formula  space group  theory  refractive index from the HSE06 hybrid functional  optical birefringence from the HSE06 hybrid functional  lab value
K3V5O14  P31m  HSE06, on the structure from r²SCANh, of the electrons alone, at long wavelengths  1.921  0.394  -
triclinic BaSc<sub>2</sub>(SeO<sub>3</sub>)<sub>4</sub>  P-1  HSE06, on the structure from r²SCANh, of the electrons alone, at long wavelengths  1.772  0.121  -
benitoite-type BaSnSi3O9  -  HSE06, on the structure from r²SCANh, of the electrons alone, at long wavelengths  1.637  0.019  refractive index 1.685 (pabstite, at 589 nm, in the basal plane)
tetragonal CaPdF<sub>4</sub>  I4/mcm  HSE06, on the structure from r²SCAN+rVV10, of the electrons alone, at long wavelengths  1.599  0.059  -
HgTeO3  P-1  HSE06, on the structure from r²SCANh, of the electrons alone, at long wavelengths  2.086  0.054  -
Cs2MnCl4  I4/mmm  HSE06, on the structure from r²SCAN+U+rVV10, of the electrons alone, at long wavelengths  1.659  0.027  -
tetragonal Al<sub>2</sub>CTe  I-42d  HSE06, on the structure from r²SCAN, of the electrons alone, at long wavelengths  2.858  0.129  -
orthorhombic SrV<sub>2</sub>O<sub>6</sub>  Pnma  HSE06, on the structure from r²SCAN+U, of the electrons alone, at long wavelengths  2.010  0.168  -
Ag2ZnSiO4  Pc  HSE06, on the structure from r²SCANh, of the electrons alone, at long wavelengths  1.899  0.013  -
orthorhombic Bi<sub>2</sub>TeO<sub>6</sub>  Cmce  HSE06, on the structure from r²SCANh, of the electrons alone, at long wavelengths  2.250  0.097  -
orthorhombic BaCdO<sub>2</sub>  Pnma  HSE06, on the structure from r²SCAN, of the electrons alone, at long wavelengths  2.076  0.019  -
tetragonal CrO(PO<sub>4</sub>)  P4/n  HSE06, on the structure from r²SCAN+rVV10, of the electrons alone, at long wavelengths  1.988  0.159  -